## near-interface N_O in an a-HfO2/a-In2O3 stack, 2.3 Å into the amorphous In2O3 from interface 1
HSE06 results
remark: one site in one model; shallow levels aren't counted; includes a wider rearrangement of the stack; a more oxidized form may be more stable
stable charge with the Fermi level at the VBM of amorphous In2O3: 5 e
stable charge with the Fermi level at the CBM of amorphous In2O3: 2 e